[hybrid DFT (HSE06)] Al6 Co1 Cu3 (P3m1, #156): mean atomic volume = 14.3 Å3/atom
[BEEF-vdW] TiPt7 (I4/mmm), +1% biaxial strain in the (001) plane: mean atomic volume = 15.9 Å3/atom
[DFT (PBEsol)] Sn3Pb3S2Te4 (Pm): mean atomic volume = 29.7 Å3/atom
[DFT (r2SCAN)] Co1 Nb15 (Cmmm, #65): mean atomic volume = 17.5 Å3/atom